monoclinic ScGa2Al3N6 in Cm, neutral Ga monovacancy (site 1 of 2), calculated in a cell of 36 atoms by GGA-PBEsol -> average displacement of first-nearest-neighbor atoms away from the defect site 0.181 angstrom, largest host-atom relaxation distance 0.272 angstrom
Mg2HfSiO6 in R3, neutral Mg-on-Si antisite, 40-atom cell by GGA-PBEsol -> average displacement of first-nearest-neighbor atoms away from the defect site 0.208 angstrom, largest host-atom relaxation distance 0.247 angstrom
kesterite Cu2ZnSnSe4 in I-4, neutral Cu vacancy (site 2 of 2), 32-atom cell by GGA-PBE -> average displacement of first-nearest-neighbor atoms away from the defect site -0.078 angstrom, largest host-atom relaxation distance 0.082 angstrom
orthorhombic TiNbGe4 in F222, neutral Ge monovacancy (14-fold site), calculated in a cell of 36 atoms by r²SCAN -> average displacement of first-nearest-neighbor atoms away from the defect site -0.059 angstrom, largest host-atom relaxation distance 0.261 angstrom
trigonal TaW3S4Se4 in P3m1, neutral S on the W site (site 3 of 3), calculated in a cell of 36 atoms by PBE+D3(BJ) -> average displacement of first-nearest-neighbor atoms away from the defect site 0.067 angstrom, largest host-atom relaxation distance 0.141 angstrom
orthorhombic In2Te3 in Immm, neutral Te monovacancy (site 4 of 4), calculated in a cell of 30 atoms by GGA-PBE -> average displacement of first-nearest-neighbor atoms away from the defect site 0.058 angstrom, largest host-atom relaxation distance 0.179 angstrom
rhombohedral ZnCdTi2O6 in R3, neutral Zn monovacancy, calculated in a cell of 40 atoms by r²SCAN -> average displacement of first-nearest-neighbor atoms away from the defect site 0.147 angstrom, largest host-atom relaxation distance 0.169 angstrom
orthorhombic ordered Ge0.25Si0.75O2 in Cmmm, neutral O monovacancy (site 2 of 3), calculated in a cell of 24 atoms by GGA-PBEsol -> average displacement of first-nearest-neighbor atoms away from the defect site -0.066 angstrom, largest host-atom relaxation distance 0.411 angstrom